Simulation summary

compound & symmetry & case & method & remark & energy difference ΔE with respect to the R3m ordered configuration [meV atom⁻¹] \\
\hline
Be3ZnTe3S & R3m & Cm order with 50% unlike pairs & PBEsol & - & -0.002 \\
AgInSe$_2$ & R3m, no. 160 & Pm ordered phase, 50% dissimilar pairs & RPA@r2SCAN & doubtful: it includes the strain energy of another functional's geometry & -0.218 \\
SrLaAsSe & P2/m, no. 10 & - & PET-MAD-S 1.6+D3(BJ) (machine-learned potential) & - & 21.43 \\
BeZn$_3$TeS$_3$ & R3m, no. 160 & Cm ordered phase, 50% dissimilar pairs & HSE06 & doubtful: it includes the strain energy of another functional's geometry & 0.409 \\
ordered Mo$_{0.75}$W$_{0.25}$Se$_2$ & Pm, no. 6 & - & LDA & doubtful: it includes the strain energy of another functional's geometry & 0.356 \\
Rb$_3$TaSeTe$_3$ & Cm, no. 8 & Cm ordered phase, 53% dissimilar pairs & HSE06 & doubtful: a label or description may not fit the structure that was computed & -1.684 \\